Calculated properties

| crystal | symmetry | system | method | remark | result |
|---|---|---|---|---|---|
| monoclinic HfO2 | P21/c | Rh on Hf's site, net spin 2 μB at charge +1 and 1 μB at charge 0 | DD-r2SCAN | the spin is unsure; the host also self-traps holes; such values missed their lab check | vertical emission energy for radiative hole capture at charge state 0 0.47 eV; vertical excitation energy from the VBM to the defect level, initial charge state +1 2.14 eV |
| clean (110) facet of Mo | - | MoCl5 adsorbed on a full inhibitor layer of pentanenitrile (bound by BuCN → C5H8N* + ½ H2; 2.6 per nm²), less one molecule per cell,, 1.54 nm² of surface per supercell | rev-vdW-DF2//r2SCAN+rVV10 | not checked against measurements | E_ads of the molecule (negative = bound) -5.54 eV |